Simulation summary

According to rev-vdW-DF2, the dissociation of adsorbed Al(CH3)3Br into adsorbed Al(CH3)3 and Br on the Al/Sc-terminated Al3Sc(111) surface has an Al-Br separation at the saddle point for the dissociating bond of 3.43 Å, an abs(ν_imag) at the TS, rigid slab of 37 cm⁻¹, a q_Bader(ads) at the TS of -0.84 e and a ZPE difference between transition state and initial state of -0.01 eV.

According to rev-vdW-DF2, Br atom transfer from adsorbed AlBrCl2 to the Al-terminated Al3Ta(110) surface, leaving AlCl2* has an Al-Br separation at the saddle point for the dissociating bond of 4.94 Å, an abs(ν_imag) at the TS, rigid slab of 15 cm⁻¹, a q_Bader(ads) at the TS of -1.17 e and a ZPE difference between transition state and initial state of -0.01 eV.